Simulation summary

| Crystal | Symmetry | System | Method | Remark | Result |
|---|---|---|---|---|---|
| NbCo4Cu | F-43m | Zn substituting for Co, 1 in 16 | HSE06 | - | density of states within about 0.4 eV of the Fermi level 0.357 states/eV per atom; spin polarisation near the Fermi level -8.34 %; largest spin moment on one atom 2.018 μB |
| Ca2Y4AlGaO2 | I4/mmm | - | HSE06 | - | density of states within about 0.4 eV of the Fermi level 0.356 states/eV per atom; shear modulus (Hill average) 58.20 GPa; Young's modulus (Hill average) 139.8 GPa; highest zone-centre vibration of the computed cell 407.2 cm⁻¹; energy of mixing from CaY2AlO and CaY2GaO in the P4/mmm structure -0.056 meV/atom; Poisson's ratio (Hill average) 0.201 |
| Sc4Ir3Ag | P4/mmm | neutral Ir vacancy (8-fold site), 32-atom cell | OFR2 | - | density of states within about 0.4 eV of the Fermi level 0.573 states/eV per atom |
| LaY4P5 | Immm | (100) surface plane, 8.0 Å film | HSE06 | - | calculated band gap 0.44 eV |
| V3W6Cr2 | C2/m | (110) surface plane, 8.5 Å film | r²SCAN | - | density of states within about 0.2 eV of the Fermi level 0.764 states/eV per atom |
| PbTiO3 | C2/c | - | PBEsol | - | lattice constant a 11.35 Å; lattice constant b 10.32 Å; lattice constant c 6.037 Å |
| NbAu2 | P6/mmm | cadmium atom occupying a niobium lattice site, 1 in 9 | PET-OMat-S (machine-learned potential) | - | substitution energy 0.97 eV |
| Cs2CeI3Br3 | P1 | - | SOGGA | doubtful | hole mass (harmonic mean over directions) 1.338 m_e |
| ordered Bi2S2.5Se0.5 | C2/m | (010) surface plane, 4.0 Å film | SCAN | - | ionization energy 5.73 eV |
| Mn2Fe | C2/c | (001) surface plane, 3.9 Å film | MACE-MPA-0 (machine-learned potential) | - | surface energy 2.44 J/m2 |
| GeSi6C | Pmm2 | - | EV93 | - | density of states within about 0.4 eV of the Fermi level 0.057 states/eV per atom |
| AuCu5Sn6 | P-3m1 | antimony atom occupying a tin lattice site (site 2 of 3), 16.7% Sb | optB88-vdW | - | density of states within about 0.4 eV of the Fermi level 0.395 states/eV per atom |
| Pb7SnS8 | I4/mmm | antimony atom occupying a lead lattice site (site 1 of 2), 1 in 14 | HSE06 | doubtful: it includes the strain energy of another functional's geometry | substitution energy 1.50 eV |
| In4Sn5 | I4/mmm | gallium atom occupying a tin lattice site (next to 8 In and 4 Sn), 1 in 15 | vdW-DF2 | doubtful: it includes the strain energy of another functional's geometry | substitution energy 0.00 eV |
| Cu2CdGeSe4 | Pc | Li substituting for Cd, 1 in 4 | SevenNet-l3i5 (machine-learned potential) | - | substitution energy -0.85 eV |
| Rb2PdSSe | Cmc21 | (100) surface plane, 7.4 Å film | HSE06 | - | surface energy 0.56 J/m2 |
| Sc3AlN4 | P-43m | - | HSE06 | - | bulk modulus 163 GPa |
| Mg2SSe | Pmmn | (100) surface, 9.4 Å film | LDA | - | ionization energy 5.18 eV |
| La2CuO4 | Cmce | manganese atom occupying a copper lattice site, 1 in 4 | r²SCAN | doubtful: the cells may be in different spin or electronic states, so their differences needn't come from the stated change | density of states within about 0.4 eV of the Fermi level 0.078 states/eV per atom |
| BaSrPtSi | R3m | (11-20) surface plane, 4.3 Å film | PBEsol | - | density of states within about 0.2 eV of the Fermi level 1.032 states/eV per atom |
| Ta5Se2 | I4/mmm | - | rev-vdW-DF2 | - | volume 18.8 Å³/atom |
| W3CrB4 | Imm2 | - | PBEsol | - | energy of formation -0.46 eV/atom |
| InNiSn | F-43m | copper atom occupying a nickel lattice site, 1 in 8 | PBEsol | - | density of states within about 0.4 eV of the Fermi level 0.375 states/eV per atom |
| VSnS3Te | P3m1 | neutral sulfur-site vacancy (site 1 of 3), 24-atom cell, from the pure elements | rVV10 | doubtful: the cell, or its vacuum, may be too small for this result | defect formation energy 2.56 eV |
| MnFePt3Ni3 | P-4m2 | Li substituting for Mn, 1 in 4 | r²SCAN | - | substitution energy 0.46 eV |
| Co4Cu | I4/m | - | PBEsol | - | bulk modulus 225 GPa |
| La4Pt3Ag | Pmm2 | Pb substituting for Ag, 1 in 4 | r²SCAN | - | density of states within about 0.4 eV of the Fermi level 0.734 states/eV per atom |
| Ta5Cr | Cmmm | neutral tantalum-site vacancy (site 3 of 3), 24-atom cell, Ta-rich | r2SCAN+rVV10 | - | defect formation energy 3.05 eV |
| Ti4CO5 | C2/m | (100) surface plane, 18.3 Å film | HSE06 | - | work function 3.09 eV |
| Ga3NAsSb | Imm2 | (010) surface plane, 5.9 Å film | PBEsol | doubtful: the k-mesh, or the interpolation on it, may be too coarse | density of states within about 0.2 eV of the Fermi level 0.170 states/eV per atom |
| Ta3W2Mo3 | R-3m | niobium atom occupying a tantalum lattice site, 1 in 12 | vdW-DF | doubtful: it includes the strain energy of another functional's geometry | substitution energy 0.13 eV |
| Ru3IrCu2Al6 | P4mm | neutral antisite copper on the iridium sublattice, 48-atom cell | PBEsol | - | density of states within about 0.4 eV of the Fermi level 0.444 states/eV per atom |